Calculated properties

TM predicts that monoclinic Ir-Ag-Cu compound Ir2Ag3Cu2 (C2/m) (at the lattice parameters of Co2Ag3Cu2) has a N(E) within ~0.2 eV of EF of 0.861 states/eV per atom.
optB86b-vdW+SOC predicts that MnPt2Sb (I4/mmm) has a N(E) within ~0.2 eV of EF of 0.552 states/eV per atom, a largest local spin magnetic moment μ_spin of 3.587 μB and a largest orbital moment magnitude on any atom of 0.011 μB.
rMS-RPBEl predicts that tetragonal Ru-Ni-Al compound RuNi3Al4 (P4/mmm) has a N(E) within ~0.2 eV of EF of 0.364 states/eV per atom.
r²SCAN predicts that orthorhombic Ca-Ag compound CaAg2 (Imma) ((001) in-plane biaxial strain of -1%) (remark: doubtful: the k-mesh, or the interpolation on it, may be too coarse) has a N(E) within ~0.2 eV of EF of 0.356 states/eV per atom.
r²SCAN predicts that UCoP2 (P4/nmm) has a N(E) within ~0.2 eV of EF of 0.729 states/eV per atom, a spin polarisation near the Fermi level of 62.10 % and a largest local spin magnetic moment μ_spin of 1.742 μB.
OFR2 gives tetragonal tin telluride (SnTe3) (P4/nmm) a N(E) within ~0.2 eV of EF of 0.451 states/eV per atom.
PBEsol gives rhombohedral lead tin magnesium sulfide (Pb2Sn2MgS5) (R3m) (at 6 GPa) a N(E) within ~0.2 eV of EF of 0.054 states/eV per atom.
rSCAN gives Ti2MoNi (Fm-3m) a N(E) within ~0.2 eV of EF of 0.487 states/eV per atom and a ⟨vF⟩ of 3.497 10⁵ m/s.
PBEsol gives hexagonal niobium molybdenum chromium nitride (Nb2MoCrN4) (P-6m2) a N(E) within ~0.2 eV of EF of 0.437 states/eV per atom, a Hill shear modulus of 223.5 GPa, a polycrystalline Young's modulus (Hill) of 552.3 GPa, a c11 of 597.1 GPa, a c12 of 193.7 GPa and a c13 of 194.7 GPa.
WC gives tetragonal Nb-Zr-Fe compound Nb4ZrFe5 (P4/mmm) (at 6 GPa) a N(E) within ~0.2 eV of EF of 0.866 states/eV per atom, a spin polarisation near the Fermi level of 59.89 % and a largest local spin magnetic moment μ_spin of 1.215 μB.
AM05 predicts that NbAu3 (Pmmn) has a N(E) within ~0.2 eV of EF of 0.389 states/eV per atom.
r²SCAN gives hexagonal La-Cu-Pb-Sn compound La2Cu2PbSn (P-6m2) ((0001) in-plane biaxial strain of -0.8%) a N(E) within ~0.2 eV of EF of 0.315 states/eV per atom, a strain energy of 1.662 meV atom⁻¹ and a mean in-plane stress σ∥ (positive = tensile) of -1.200 GPa.
HSE06 gives Ca3LaPd4 (P4/mmm) a N(E) within ~0.2 eV of EF of 0.303 states/eV per atom.
When Mo (Im-3m) is measured, the shear modulus is 117 GPa (297 K), the Young's modulus is 324 GPa (bcc), the C11 is 460 GPa (single crystal, 293 K, ultrasonic) and the C12 is 168 GPa (single crystal, 298 K). PBEsol gives cubic Mo (Im-3m) a N(E) within ~0.2 eV of EF of 0.629 states/eV per atom, a ⟨vF⟩ of 7.960 10⁵ m/s, a Hill shear modulus of 129.5 GPa, a polycrystalline Young's modulus (Hill) of 336.2 GPa, a c11 of 492.8 GPa and a c12 of 170.0 GPa.
AM05 gives monoclinic iron titanium silicide (FeTi2Si2) (C2/m) (-3% biaxial strain parallel to (001), zero out-of-plane strain) a N(E) within ~0.2 eV of EF of 0.516 states/eV per atom.
PBEsol gives tetragonal Y-Au-Pd compound Y2AuPd3 (P4mm) (under uniaxial strain of +1.5% in the [100] direction) (remark: doubtful) a N(E) within ~0.2 eV of EF of 0.444 states/eV per atom.
PBEsol predicts that Zr6SiSb2 (P-62m) has a N(E) within ~0.2 eV of EF of 0.442 states/eV per atom, a Hill shear modulus of 65.21 GPa, a polycrystalline Young's modulus (Hill) of 166.9 GPa, a c11 of 215.5 GPa, a c12 of 97.32 GPa and a c13 of 80.76 GPa.
r²SCAN gives tetragonal TiRh (under uniaxial strain of -1.5% in the [001] direction) (remark: doubtful: the average over energy may be far from the value at the Fermi level itself, and can even change the other way) a N(E) within ~0.2 eV of EF of 1.211 states/eV per atom.
WC predicts that rhombohedral Rh-Co compound RhCo (R-3m) has a N(E) within ~0.2 eV of EF of 1.570 states/eV per atom, a ⟨vF⟩ of 3.521 10⁵ m/s, a spin polarisation near the Fermi level of -12.45 % and a largest local spin magnetic moment μ_spin of 1.693 μB.
r2SCAN-L predicts that orthorhombic Ag-Ni-Al compound AgNiAl2 (Pmma) has a N(E) within ~0.2 eV of EF of 0.317 states/eV per atom.
LDA predicts that monoclinic platinum tantalum fluoride (PtTaF6) (C2/m) (-3.6% biaxial strain parallel to (100), zero out-of-plane strain) has a N(E) within ~0.2 eV of EF of 0.437 states/eV per atom, a strain energy of 17.85 meV atom⁻¹ and a mean in-plane stress σ∥ (positive = tensile) of -6.709 GPa.
PBEsol predicts that orthorhombic Ta-Nb-Ru-Co compound Ta3NbRu3Co (Amm2) (shear strain of +1.5% between the [100] and [001] directions) (remark: doubtful: the average over energy may be far from the value at the Fermi level itself, and can even change the other way) has a N(E) within ~0.2 eV of EF of 0.926 states/eV per atom.
PBEsol predicts that orthorhombic tantalum boride (Ta3B4) (Immm) (under uniaxial strain of +1.5% in the [001] direction) has a N(E) within ~0.2 eV of EF of 0.259 states/eV per atom, a strain energy of 3.530 meV atom⁻¹ and a uniaxial tensile stress (negative in compression) of 7.296 GPa.
WC gives orthorhombic Nb-Pb compound Nb5Pb (Cmmm) (shear strain of +2.4% between the [001] and [100] directions) a N(E) within ~0.2 eV of EF of 0.871 states/eV per atom.